Crystal & Space group & Theory & Remark & Result & experimental value \\
\hline
Zr(0001) on Sr-ended SrHfO3(010) (orthorhombic perovskite structure) & - & r2SCAN+rVV10 & - & spacing 2.54 Å & - \\
Fm-3m TiN(100) on P-3m1 Ba3MgNb2O9(01-11) & - & r2SCAN+rVV10 & - & shortest distance across 2.01 Å; interface dipole -0.852 eV & - \\
Im-3m W(110) on F-43m CuI(100) & - & r2SCAN+rVV10 with HSE06 band edges & this method failed a lab check: a barrier's change between two metals on one substrate & electron barrier 1.98 eV; hole barrier 0.573 eV & - \\
Pnma Ni2Si(100) on Fm-3m Rh(110) & - & r2SCAN+rVV10 & - & work of separation 4.99 J/m²; shortest distance across 2.30 Å; contact potential 0.275 eV & - \\
tetragonal Cu2TeCl & I-42d & r2SCAN+rVV10 & - & formation energy -0.26 eV/atom & - \\
Fm-3m Ca(111) on Im-3m Mo(111) & - & r2SCAN+rVV10 & - & work of separation 2.27 J/m²; shortest distance across 2.84 Å; contact potential -0.793 eV & - \\
Fm-3m RbH(110) on I-42d CuInS2(101) & - & r2SCAN+rVV10 & - & work of separation 1.14 J/m²; shortest distance across 1.76 Å; interface dipole -2.98 eV & - \\
P21/m Ta2Se3(10-1) on Fm-3m Al(110) & - & r2SCAN+rVV10 & - & work of separation 0.775 J/m²; shortest distance across 2.54 Å; contact potential 0.381 eV & - \\
Fm-3m Cu(110) contact to Pnma ScAlO3(100) & - & r2SCAN+rVV10 with HSE06 band edges & this method failed a lab check: a barrier's change between two metals on one substrate & electron barrier 2.35 eV; hole barrier 4.18 eV & - \\
Fm-3m Cu(110) on Pnma SrY2O4(001) & - & r2SCAN+rVV10 & - & shortest distance across 1.97 Å; interface dipole 1.59 eV & - \\
wurtzite zinc selenide & P63mc & DFT (r2SCAN) & - & shear modulus 30 GPa; Young's modulus 77 GPa & ZnSe (F-43m): shear modulus = 29 GPa (polycrystal, 298 K), Young's modulus = 69 GPa \\
Pnma Ni2Si(001) on Ama2 Sr2GeSe4(010) & - & r2SCAN+rVV10 & this method failed a lab check: work of separation & work of separation 1.05 J/m² & - \\
Ti6InSb & Pm-3 & DFT (r2SCAN) & - & density 5.96 g/cm³; energy above competing phases 0 meV/atom; cohesive energy 4.45 eV/atom; states at Fermi level 0.67 per eV per atom & - \\
Pm-3m ScPt(110) on Cmcm BaPd(010) & - & r2SCAN+rVV10 & - & work of separation 1.42 J/m²; shortest distance across 2.70 Å; contact potential 1.55 eV & - \\
I41/a CaWO4(101) on F-43m BAs(110) & - & r2SCAN+rVV10 & - & work of separation 0.558 J/m²; shortest distance across 1.53 Å; interface dipole -1.69 eV & - \\
YSi/InAs(001) Schottky contact & - & DFT (r2SCAN) & - & interface energy -0.500 J/m² & - \\
Fm-3m KH(110) on I-42d CuGaS2(101) & - & r2SCAN+rVV10 & - & work of separation 1.09 J/m²; shortest distance across 1.56 Å; interface dipole -2.07 eV & - \\
face-centered cubic cobalt & - & DFT (r2SCAN) & - & bulk modulus 213 GPa & bulk modulus = 187 GPa (fcc) \\
film of P-3m1 SrMg2As2(0001) on P-4m2 AlInP2(100) [zincblende (110)] & - & r2SCAN+rVV10 with HSE06 band edges & - & valence offset (film less substrate) 0.0960 eV; conduction offset (film less substrate) -0.233 eV & - \\
P63/mmc Zr(10-11) contact to P63cm YInO3(10-10) & - & r2SCAN+rVV10 with HSE06 band edges & this method failed a lab check: a barrier's change between two metals on one substrate & electron barrier 0.279 eV; hole barrier 3.29 eV & - \\
Pnma TiSi(210) on Pnna GeAsSe(001) & - & r2SCAN+rVV10 & - & shortest distance across 2.57 Å; interface dipole 0.0194 eV & - \\
interface of InxGa1−xSb (x = 0.3125) with InxAl1−xSb (x = 0.8125), strained to In0.3125Ga0.6875Sb (001) & - & HSE06 + SOC & - & electron barrier from the first layer into the second 0.246 eV; hole barrier from the first layer into the second -0.0388 eV; calculated first layer's gap 0.282 eV; calculated second layer's gap 0.489 eV & - \\
film of R3m RbIO3(11-20) on P4/nmm AcOBr(001) & - & r2SCAN+rVV10 with HSE06 band edges & - & valence offset (film less substrate) -0.355 eV; conduction offset (film less substrate) -1.95 eV & - \\
P63/mmc Ti2GaN(0001) on Fm-3m Ag(111), coincidence cell 2 & - & r2SCAN+rVV10 & - & work of separation 3.28 J/m²; shortest distance across 2.62 Å; contact potential 0.381 eV & - \\